CaPtCu4 (space group P-6m2, hexagonal) by r²SCAN => ΔEf -0.32 eV per atom
Cu15O8 (space group R-3m, rhombohedral), (0001) slab by r²SCAN => γ_surf 0.72 J/m^2
Pm8Al3N6 (space group P-3m1, trigonal) by r²SCAN (remark: 4f levels left out) => calculated VBM–CBM gap 0.00 eV
Ba3SbBO3 (space group P6_3/mmc, hexagonal), (11-28) slab by r²SCAN => γ_surf 0.66 J/m^2
Sc6C3Sb2HF (space group P3m1, trigonal) by r²SCAN => surface energy weighted by Wulff facet area fractions 0.59 J/m^2, fraction of the Wulff shape covered by the predominant {hkl} family 66 %, degree of flatness of the equilibrium particle shape 3.59, Wulff shape elongation 1, sphericity of the equilibrium crystal shape 0.67, 5 nm particle formation energy -1.085 eV per atom
Ca4Al6O12(O2) (space group Fmm2, orthorhombic) by HSE => calculated direct band gap 4.97 eV, crystallographic density Dx 2.56 g/cc
Cr3Ta9S16 (space group P-3m1, trigonal) by r²SCAN => ΔEf -1.15 eV per atom
(NH4)2ThW6(S2)6(S6)S2Br14 (space group R-3, rhombohedral), (10-14) slab, against: water by r2SCAN+rVV10 => semilocal ionisation potential IP = E_vac − EV 5.62 eV, electron affinity χ from a semilocal functional 3.11 eV
HgInAlTe4 (space group I-4, tetragonal) by HSE => ΔEf -0.47 eV per atom
AlNbCl8 (space group Cmcm, orthorhombic) by r2SCAN+rVV10 => crystallographic density Dx 2.52 g/cc, E_compound − E_competing phases 20 meV/atom, cohesive energy Ec 3.77 eV per atom
CsGa4O(OH)3F8 (space group Cm, monoclinic) by r²SCAN => incompressibility 73 GPa
Cu7CoW8O32 (space group P1, triclinic) by r²SCAN => calculated VBM–CBM gap 0.47 eV
Cs2AgYF6 (space group Fm-3m, cubic), (110) slab, against: InP by HSE06, as a correction to r2SCAN+rVV10 (remark: about 1.4 eV less on a face of like energy) => ionisation energy calculated with HSE06 6.97 eV, depth of the HSE06 conduction band minimum below the vacuum level 1.67 eV
RbCu2Ga3O6 (space group R-3m, rhombohedral) by r2SCAN, at 300 K with vibrations => vibrationally corrected r²SCAN volume at room temperature 11.78 Å^3/atom
MgSi4C4O (space group P3m1, trigonal) by GGA-PBEsol => ΔEf -0.74 eV per atom
TlIn7N8 (space group P3m1, trigonal), (0001) slab by r2SCAN+rVV10 => γ_surf 1.95 J/m^2